First-principles data

At the HSE06 hybrid DFT level, a S–S defect pair (S(O)–S(O)) in monoclinic HfO2 (#14) (charge +1, spin 1/2, on the O site with 3 Hf at a mean 2.08 Å and the O site with 3 Hf at a mean 2.08 Å, about C1 symmetry, nucleus: Hf with 6 O at 2.04 to 2.25 Å and 1 S at 2.55 Å, 5.09 Å from the atom with the most spin) (remark: this charge is never the stable one; the isotropic part lacks core polarization) shows an isotropic ¹⁷⁷Hf hyperfine coupling a of 89.5 MHz and an axial ¹⁷⁷Hf hyperfine coupling b (A∥ = a + 2b) of 9.74 MHz.